Formula, System, Functional, Remark, Result
amorphous gallium zinc oxide with an atomic Ga:Zn ratio of 2:1, "O atom (of a hydroxyl; neighbours Ga at 1.90 Å (which has 4 O), Ga at 1.93 Å (4 O); H at 1.000 Å; 1.0 Å from the defect) at interstitial H (charge +1; as a hydroxyl; nearest metals Ga at 2.4 Å, Zn at 2.5 Å, Ga at 2.5 Å, Ga at 2.6 Å and Zn at 3.3 Å), broadening = 1 eV, energy calibrated to expt. ZnO peak", LAK with a full core hole on r2SCAN geometries, not checked against measurements; a learned potential made the glass, O K-edge absorption cross section at the 1st of 2 peaks 1.16 Mb; O K-edge XAS peak cross-section (peak 2 of 2) 1.45 Mb
amorphous In-Ga-Zn oxide (In:Ga:Zn = 3:2:1), "O atom (neighbours Ga at 1.86 Å (which has 4 O), Ga at 1.98 Å (5 O), In at 2.18 Å (6 O), In at 2.26 Å (5 O); 3.97 Å from the defect) at an O vacancy (charge 0; the missing O was bonded to 2 In and 1 Ga; nearest metals In at 1.7 Å, In at 1.9 Å, Ga at 2.6 Å, Ga at 3.1 Å and Ga at 3.4 Å), 1 eV broadening, energy scale calibrated to ZnO's measured peak", LAK with a full core hole on r2SCAN geometries, not checked against measurements; a learned potential made the glass, O K-edge absorption cross section at the 1st of 3 peaks 1.17 Mb; O K-edge XAS peak cross-section (peak 2 of 3) 0.69 Mb; maximum cross-section of the 3rd of 3 peaks in the O K-edge absorption spectrum 0.71 Mb
amorphous In-Ga oxide (In:Ga = 1:2), "O atom (neighbours Ga at 1.81 Å (which has 4 O), Ga at 1.95 Å (5 O), In at 2.22 Å (6 O); 2.66 Å from the defect) at an O vacancy (charge 0; the missing O was bonded to 1 In and 3 Ga; nearest metals Ga at 1.6 Å, Ga at 1.7 Å, Ga at 2.3 Å, In at 2.7 Å and Ga at 3.2 Å), 1 eV broadening, energy scale calibrated to ZnO's measured peak", r2SCAN with a full core hole, not checked against measurements; a learned potential made the glass, O K-edge absorption cross section at the 1st of 5 peaks 0.83 Mb; O K-edge XAS peak cross-section (peak 2 of 5) 0.83 Mb; maximum cross-section of the 3rd of 5 peaks in the O K-edge absorption spectrum 0.87 Mb; peak absorption cross section σ_peak at the oxygen K edge (4th peak out of 5) 0.67 Mb; peak absorption cross section σ_peak at the oxygen K edge (5th peak out of 5) 0.40 Mb
"amorphous mixed oxide of indium, gallium and zinc in the atomic proportions 2:1:2", "O atom (neighbours In at 2.06 Å (which has 6 O), In at 2.08 Å (5 O), Zn at 2.09 Å (5 O), Zn at 2.20 Å (5 O)), sample 5, generated by quenching, no defect introduced, smeared by 1 eV, energy axis anchored to the peak position measured for ZnO", r2SCAN with a full core hole, not checked against measurements; a learned potential made the glass, O K-edge absorption cross section at the 1st of 3 peaks 0.93 Mb; O K-edge XAS peak cross-section (peak 2 of 3) 0.68 Mb; maximum cross-section of the 3rd of 3 peaks in the O K-edge absorption spectrum 0.66 Mb
amorphous In-Ga oxide (In:Ga = 1:1), "O atom (neighbours In at 2.04 Å (which has 5 O), In at 2.07 Å (5 O), In at 2.10 Å (5 O); 2.58 Å from the defect) at an O vacancy (charge +2; the missing O was bonded to 3 In and 1 Ga; nearest metals In at 2.4 Å, In at 2.5 Å, Ga at 2.7 Å, In at 2.7 Å and Ga at 3.2 Å), 1 eV broadening, energy scale calibrated to ZnO's measured peak", r2SCAN with a full core hole, not checked against measurements; a learned potential made the glass; the structure isn't a minimum in HSE06, O K-edge absorption cross section at the 1st of 4 peaks 0.97 Mb; O K-edge XAS peak cross-section (peak 2 of 4) 0.70 Mb; maximum cross-section of the 3rd of 4 peaks in the O K-edge absorption spectrum 0.79 Mb; peak absorption cross section σ_peak at the oxygen K edge (4th peak out of 4) 0.47 Mb
In2O3 in the amorphous phase, "O atom (neighbours In at 2.08 Å (which has 4 O), In at 2.11 Å (5 O), In at 2.17 Å (6 O)), sample 7, generated by quenching, no defect introduced, smeared by 1 eV, energy axis anchored to the peak position measured for ZnO", r2SCAN with a full core hole, not checked against measurements; a learned potential made the glass, O K-edge absorption cross section at the 1st of 3 peaks 0.83 Mb; O K-edge XAS peak cross-section (peak 2 of 3) 0.85 Mb; maximum cross-section of the 3rd of 3 peaks in the O K-edge absorption spectrum 0.32 Mb
amorphous In-Zn oxide (In:Zn = 1:1), "O atom (neighbours Zn at 2.11 Å (which has 4 O), In at 2.14 Å (6 O), In at 2.23 Å (5 O), In at 2.26 Å (5 O)), defect-free, quenched sample 7, 1 eV broadening, energy scale calibrated to ZnO's measured peak", LAK with a full core hole on r2SCAN geometries, not checked against measurements; a learned potential made the glass, O K-edge absorption cross section at the 1st of 3 peaks 1.05 Mb; O K-edge XAS peak cross-section (peak 2 of 3) 0.65 Mb; maximum cross-section of the 3rd of 3 peaks in the O K-edge absorption spectrum 0.45 Mb
reduced-density amorphous InGaZnO4 (ρ = 4.75 g cm⁻³), "O atom (of a hydroxyl; neighbours Zn at 2.12 Å (which has 4 O), Zn at 2.13 Å (4 O), In at 2.21 Å (6 O); H at 0.996 Å; 1.0 Å from the defect) at interstitial H (charge +1; as a hydroxyl; nearest metals Zn at 2.5 Å, In at 2.6 Å, Zn at 2.6 Å, In at 2.8 Å and In at 3.0 Å), broadening = 1 eV, energy calibrated to expt. ZnO peak", r2SCAN with half a core hole, not checked against measurements; a learned potential made the glass, O K-edge absorption cross section at the 1st of 3 peaks 0.50 Mb; O K-edge XAS peak cross-section (peak 2 of 3) 1.28 Mb; maximum cross-section of the 3rd of 3 peaks in the O K-edge absorption spectrum 1.11 Mb
"amorphous mixed oxide of indium, gallium and zinc in the atomic proportions 1:1:2", "O atom (neighbours Ga at 1.91 Å (which has 4 O), Ga at 1.98 Å (4 O), In at 2.19 Å (5 O), In at 2.26 Å (6 O); 2.0 Å from the defect) at an O vacancy (charge +2; the missing O was bonded to 1 In and 2 Ga; nearest metals Ga at 1.8 Å, In at 2.4 Å, Ga at 2.7 Å, Ga at 3.2 Å and In at 3.6 Å), broadening = 1 eV, energy calibrated to expt. ZnO peak", LAK with a full core hole on r2SCAN geometries, not checked against measurements; a learned potential made the glass, O K-edge absorption cross section at the 1st of 3 peaks 1.51 Mb; O K-edge XAS peak cross-section (peak 2 of 3) 0.70 Mb; maximum cross-section of the 3rd of 3 peaks in the O K-edge absorption spectrum 0.43 Mb
"amorphous mixed oxide of indium, gallium and zinc in the atomic proportions 4:2:3", "O atom (neighbours Zn at 1.96 Å (which has 3 O), Zn at 2.00 Å (4 O), In at 2.16 Å (5 O), In at 2.20 Å (4 O); 2.58 Å from the defect) at an O vacancy (charge 0; the missing O was bonded to 2 In and 1 Zn; nearest metals In at 1.8 Å, Zn at 2.0 Å, In at 2.1 Å, In at 3.5 Å and Ga at 3.5 Å), broadening = 1 eV, energy calibrated to expt. ZnO peak", r2SCAN with half a core hole, not checked against measurements; a learned potential made the glass, O K-edge absorption cross section at the 1st of 3 peaks 0.80 Mb; O K-edge XAS peak cross-section (peak 2 of 3) 1.03 Mb; maximum cross-section of the 3rd of 3 peaks in the O K-edge absorption spectrum 0.55 Mb
"amorphous mixed oxide of indium, gallium and zinc in the atomic proportions 10:1:1", "O atom (neighbours In at 2.16 Å (which has 6 O), In at 2.16 Å (6 O), In at 2.18 Å (6 O), In at 2.19 Å (5 O); 3.65 Å from the defect) at an O vacancy (charge +2; the missing O was bonded to 2 In and 1 Ga; nearest metals Ga at 2.1 Å, In at 2.4 Å, In at 2.4 Å, Zn at 2.9 Å and In at 3.5 Å), broadening = 1 eV, energy calibrated to expt. ZnO peak", r2SCAN with a full core hole, not checked against measurements; a learned potential made the glass, O K-edge absorption cross section at the 1st of 2 peaks 1.07 Mb; O K-edge XAS peak cross-section (peak 2 of 2) 0.94 Mb
amorphous indium zinc oxide with an atomic In:Zn ratio of 1:3, "O atom (neighbours Zn at 1.93 Å (which has 4 O), Zn at 1.97 Å (4 O), In at 2.15 Å (5 O), In at 2.24 Å (6 O)), sample 6, generated by quenching, no defect introduced, smeared by 1 eV, energy axis anchored to the peak position measured for ZnO", LAK with a full core hole on r2SCAN geometries, not checked against measurements; a learned potential made the glass, X-ray absorption cross section at the single peak of the oxygen K edge 1.31 Mb
"amorphous mixed oxide of indium, gallium and zinc in the atomic proportions 2:2:1", "O atom (of a hydroxyl; neighbours In at 2.32 Å (which has 6 O), In at 2.34 Å (5 O), In at 2.35 Å (6 O); H at 0.989 Å; 0.99 Å from the defect) at interstitial H (charge +1; as a hydroxyl; nearest metals In at 2.7 Å, Zn at 2.9 Å, In at 3.0 Å, Zn at 3.0 Å and In at 3.0 Å), broadening = 1 eV, energy calibrated to expt. ZnO peak", r2SCAN with half a core hole, not checked against measurements; a learned potential made the glass; includes a lasting rearrangement of the glass, O K-edge absorption cross section at the 1st of 3 peaks 0.66 Mb; O K-edge XAS peak cross-section (peak 2 of 3) 1.12 Mb; maximum cross-section of the 3rd of 3 peaks in the O K-edge absorption spectrum 0.64 Mb
amorphous gallium zinc oxide with an atomic Ga:Zn ratio of 1:1, "O atom (neighbours Zn at 1.86 Å (which has 3 O), Ga at 1.87 Å (4 O), Zn at 1.92 Å (4 O)), sample 5, generated by quenching, no defect introduced, smeared by 1 eV, energy axis anchored to the peak position measured for ZnO", r2SCAN with a full core hole, not checked against measurements; a learned potential made the glass, O K-edge absorption cross section at the 1st of 4 peaks 0.99 Mb; O K-edge XAS peak cross-section (peak 2 of 4) 0.74 Mb; maximum cross-section of the 3rd of 4 peaks in the O K-edge absorption spectrum 0.55 Mb; peak absorption cross section σ_peak at the oxygen K edge (4th peak out of 4) 0.49 Mb
Ga2O3 in the amorphous phase, "mean spectrum of 8 random O atoms, sample 7, generated by quenching, no defect introduced, smeared by 1 eV, energy axis anchored to the peak position measured for ZnO", r2SCAN with a full core hole, not checked against measurements; a learned potential made the glass, O K-edge absorption cross section at the 1st of 2 peaks 1.09 Mb; O K-edge XAS peak cross-section (peak 2 of 2) 0.81 Mb
amorphous indium zinc oxide with an atomic In:Zn ratio of 1:5, "O atom (neighbours Zn at 2.00 Å (which has 5 O), Zn at 2.02 Å (5 O), Zn at 2.06 Å (4 O), Zn at 2.17 Å (5 O), In at 2.17 Å (6 O)), sample 3, generated by quenching, no defect introduced, smeared by 1 eV, energy axis anchored to the peak position measured for ZnO", r2SCAN with a full core hole, not checked against measurements; a learned potential made the glass, O K-edge absorption cross section at the 1st of 2 peaks 0.81 Mb; O K-edge XAS peak cross-section (peak 2 of 2) 1.02 Mb
amorphous In-Zn oxide (In:Zn = 5:1), "O atom (neighbours In at 2.14 Å (which has 6 O), In at 2.15 Å (7 O), In at 2.19 Å (6 O), In at 2.26 Å (5 O)), defect-free, quenched sample 6, 1 eV broadening, energy scale calibrated to ZnO's measured peak", r2SCAN with half a core hole, not checked against measurements; a learned potential made the glass, O K-edge absorption cross section at the 1st of 2 peaks 1.29 Mb; O K-edge XAS peak cross-section (peak 2 of 2) 1.16 Mb
amorphous In-Ga oxide (In:Ga = 2:1), "O atom (neighbours Ga at 1.86 Å (which has 4 O), Ga at 1.89 Å (6 O), In at 2.17 Å (6 O)), defect-free, quenched sample 8, 1 eV broadening, energy scale calibrated to ZnO's measured peak", r2SCAN with a full core hole, not checked against measurements; a learned potential made the glass, O K-edge absorption cross section at the 1st of 2 peaks 1.21 Mb; O K-edge XAS peak cross-section (peak 2 of 2) 0.82 Mb
"amorphous mixed oxide of indium, gallium and zinc in the atomic proportions 2:3:1", "O atom (neighbours Ga at 1.95 Å (which has 5 O), Zn at 1.99 Å (4 O), In at 2.13 Å (6 O); 3.48 Å from the defect) at an O vacancy (charge 0; the missing O was bonded to 1 In and 2 Ga; nearest metals In at 1.4 Å, Ga at 2.0 Å, Ga at 2.5 Å, Zn at 3.5 Å and Ga at 3.5 Å), broadening = 1 eV, energy calibrated to expt. ZnO peak", LAK with a full core hole on r2SCAN geometries, not checked against measurements; a learned potential made the glass, X-ray absorption cross section at the single peak of the oxygen K edge 1.34 Mb
"amorphous mixed oxide of indium, gallium and zinc in the atomic proportions 2:1:3", "O atom (neighbours Ga at 1.87 Å (which has 5 O), Zn at 1.97 Å (4 O), In at 2.18 Å (6 O), In at 2.49 Å (6 O)), sample 6, generated by quenching, no defect introduced, smeared by 1 eV, energy axis anchored to the peak position measured for ZnO", r2SCAN with half a core hole, not checked against measurements; a learned potential made the glass, O K-edge absorption cross section at the 1st of 4 peaks 0.83 Mb; O K-edge XAS peak cross-section (peak 2 of 4) 0.86 Mb; maximum cross-section of the 3rd of 4 peaks in the O K-edge absorption spectrum 0.74 Mb; peak absorption cross section σ_peak at the oxygen K edge (4th peak out of 4) 0.72 Mb
amorphous indium gallium oxide with an atomic In:Ga ratio of 1:5, "O atom (neighbours Ga at 1.86 Å (which has 5 O), Ga at 1.89 Å (5 O), In at 2.11 Å (6 O)), sample 4, generated by quenching, no defect introduced, smeared by 1 eV, energy axis anchored to the peak position measured for ZnO", r2SCAN with a full core hole, not checked against measurements; a learned potential made the glass, O K-edge absorption cross section at the 1st of 3 peaks 1.21 Mb; O K-edge XAS peak cross-section (peak 2 of 3) 0.98 Mb; maximum cross-section of the 3rd of 3 peaks in the O K-edge absorption spectrum 0.38 Mb
"amorphous mixed oxide of indium, gallium and zinc in the atomic proportions 4:1:1", "O atom (neighbours In at 2.10 Å (which has 5 O), In at 2.12 Å (6 O), In at 2.16 Å (6 O), In at 2.24 Å (6 O)), sample 2, generated by quenching, no defect introduced, smeared by 1 eV, energy axis anchored to the peak position measured for ZnO", r2SCAN with half a core hole, not checked against measurements; a learned potential made the glass, O K-edge absorption cross section at the 1st of 4 peaks 0.91 Mb; O K-edge XAS peak cross-section (peak 2 of 4) 0.76 Mb; maximum cross-section of the 3rd of 4 peaks in the O K-edge absorption spectrum 1.21 Mb; peak absorption cross section σ_peak at the oxygen K edge (4th peak out of 4) 0.39 Mb
amorphous Ga-Zn oxide (Ga:Zn = 1:2), "O atom (neighbours Zn at 1.88 Å (which has 4 O), Zn at 1.89 Å (3 O), Zn at 1.91 Å (4 O); 3.21 Å from the defect) at an O vacancy (charge 0; the missing O was bonded to 1 Ga and 3 Zn; nearest metals Zn at 1.6 Å, Zn at 1.7 Å, Ga at 1.8 Å, Zn at 2.3 Å and Zn at 3.5 Å), 1 eV broadening, energy scale calibrated to ZnO's measured peak", r2SCAN with a full core hole, not checked against measurements; a learned potential made the glass, O K-edge absorption cross section at the 1st of 4 peaks 1.00 Mb; O K-edge XAS peak cross-section (peak 2 of 4) 0.77 Mb; maximum cross-section of the 3rd of 4 peaks in the O K-edge absorption spectrum 0.56 Mb; peak absorption cross section σ_peak at the oxygen K edge (4th peak out of 4) 0.53 Mb
"amorphous mixed oxide of indium, gallium and zinc in the atomic proportions 5:1:3", "O atom (neighbours Zn at 1.90 Å (which has 4 O), In at 2.07 Å (5 O), In at 2.11 Å (5 O); 2.89 Å from the defect) at an O vacancy (charge +2; the missing O was bonded to 3 In and 1 Zn; nearest metals Zn at 2.1 Å, In at 2.5 Å, In at 2.6 Å, In at 2.8 Å and Zn at 3.1 Å), broadening = 1 eV, energy calibrated to expt. ZnO peak", r2SCAN with half a core hole, not checked against measurements; a learned potential made the glass; includes a lasting rearrangement of the glass, O K-edge absorption cross section at the 1st of 4 peaks 0.60 Mb; O K-edge XAS peak cross-section (peak 2 of 4) 0.94 Mb; maximum cross-section of the 3rd of 4 peaks in the O K-edge absorption spectrum 0.75 Mb; peak absorption cross section σ_peak at the oxygen K edge (4th peak out of 4) 0.59 Mb
amorphous gallium zinc oxide with an atomic Ga:Zn ratio of 5:1, "O atom (neighbours Ga at 1.85 Å (which has 4 O), Ga at 1.92 Å (4 O), Ga at 1.99 Å (4 O); 2.22 Å from the defect) at an O vacancy (charge +2; the missing O was bonded to 4 Ga; nearest metals Ga at 1.9 Å, Ga at 2.1 Å, Ga at 2.2 Å, Ga at 2.4 Å and Ga at 3.6 Å), broadening = 1 eV, energy calibrated to expt. ZnO peak", r2SCAN with a full core hole, not checked against measurements; a learned potential made the glass, O K-edge absorption cross section at the 1st of 2 peaks 1.44 Mb; O K-edge XAS peak cross-section (peak 2 of 2) 0.81 Mb
amorphous Ga-Zn oxide (Ga:Zn = 1:5), "O atom (neighbours Ga at 1.87 Å (which has 4 O), Ga at 1.90 Å (4 O), Ga at 1.92 Å (4 O)), defect-free, quenched sample 7, 1 eV broadening, energy scale calibrated to ZnO's measured peak", r2SCAN with a full core hole, not checked against measurements; a learned potential made the glass, O K-edge absorption cross section at the 1st of 3 peaks 1.16 Mb; O K-edge XAS peak cross-section (peak 2 of 3) 0.66 Mb; maximum cross-section of the 3rd of 3 peaks in the O K-edge absorption spectrum 0.43 Mb
"amorphous mixed oxide of indium, gallium and zinc in the atomic proportions 3:1:1", "O atom (neighbours Ga at 1.81 Å (which has 4 O), Zn at 1.99 Å (4 O), In at 2.17 Å (5 O); 2.47 Å from the defect) at an O vacancy (charge +2; the missing O was bonded to 2 In, 1 Ga and 1 Zn; nearest metals Zn at 2.3 Å, In at 2.5 Å, In at 2.7 Å, Ga at 2.9 Å and In at 3.1 Å), broadening = 1 eV, energy calibrated to expt. ZnO peak", r2SCAN with a full core hole, not checked against measurements; a learned potential made the glass, O K-edge absorption cross section at the 1st of 4 peaks 0.95 Mb; O K-edge XAS peak cross-section (peak 2 of 4) 0.69 Mb; maximum cross-section of the 3rd of 4 peaks in the O K-edge absorption spectrum 0.84 Mb; peak absorption cross section σ_peak at the oxygen K edge (4th peak out of 4) 0.41 Mb
"amorphous mixed oxide of indium, gallium and zinc in the atomic proportions 1:3:6", "O atom (neighbours Ga at 1.87 Å (which has 4 O), Zn at 2.01 Å (4 O), Zn at 2.06 Å (4 O), In at 2.15 Å (5 O)), sample 8, generated by quenching, no defect introduced, smeared by 1 eV, energy axis anchored to the peak position measured for ZnO", r2SCAN with a full core hole, not checked against measurements; a learned potential made the glass, O K-edge absorption cross section at the 1st of 4 peaks 1.28 Mb; O K-edge XAS peak cross-section (peak 2 of 4) 0.68 Mb; maximum cross-section of the 3rd of 4 peaks in the O K-edge absorption spectrum 0.45 Mb; peak absorption cross section σ_peak at the oxygen K edge (4th peak out of 4) 0.44 Mb
"amorphous mixed oxide of indium, gallium and zinc in the atomic proportions 1:2:1", "O atom (neighbours Ga at 1.85 Å (which has 5 O), Zn at 1.94 Å (4 O), In at 2.27 Å (5 O)), sample 6, generated by quenching, no defect introduced, smeared by 1 eV, energy axis anchored to the peak position measured for ZnO", LAK with a full core hole on r2SCAN geometries, not checked against measurements; a learned potential made the glass, O K-edge absorption cross section at the 1st of 3 peaks 0.88 Mb; O K-edge XAS peak cross-section (peak 2 of 3) 0.93 Mb; maximum cross-section of the 3rd of 3 peaks in the O K-edge absorption spectrum 0.89 Mb
amorphous In-Ga oxide (In:Ga = 3:1), "O atom (neighbours Ga at 1.91 Å (which has 4 O), In at 2.21 Å (6 O), In at 2.21 Å (5 O), In at 2.25 Å (5 O)), defect-free, quenched sample 8, 1 eV broadening, energy scale calibrated to ZnO's measured peak", LAK with a full core hole on r2SCAN geometries, not checked against measurements; a learned potential made the glass, O K-edge absorption cross section at the 1st of 2 peaks 0.96 Mb; O K-edge XAS peak cross-section (peak 2 of 2) 0.73 Mb
amorphous indium zinc oxide with an atomic In:Zn ratio of 2:1, "O atom (neighbours Zn at 2.00 Å (which has 4 O), In at 2.07 Å (6 O), In at 2.15 Å (6 O), Zn at 2.16 Å (5 O)), sample 8, generated by quenching, no defect introduced, smeared by 1 eV, energy axis anchored to the peak position measured for ZnO", r2SCAN with half a core hole, not checked against measurements; a learned potential made the glass, O K-edge absorption cross section at the 1st of 3 peaks 0.81 Mb; O K-edge XAS peak cross-section (peak 2 of 3) 1.16 Mb; maximum cross-section of the 3rd of 3 peaks in the O K-edge absorption spectrum 0.39 Mb
"amorphous mixed oxide of indium, gallium and zinc in the atomic proportions 1:4:1", "O atom (of a hydroxyl; neighbours Ga at 1.97 Å (which has 5 O), Ga at 2.03 Å (5 O); H at 0.976 Å; 0.98 Å from the defect) at interstitial H (charge +1; as a hydroxyl; nearest metals Ga at 2.5 Å, Ga at 2.5 Å, Ga at 2.7 Å, Ga at 2.7 Å and Ga at 2.8 Å), broadening = 1 eV, energy calibrated to expt. ZnO peak", r2SCAN with a full core hole, not checked against measurements; a learned potential made the glass, O K-edge absorption cross section at the 1st of 2 peaks 1.66 Mb; O K-edge XAS peak cross-section (peak 2 of 2) 0.78 Mb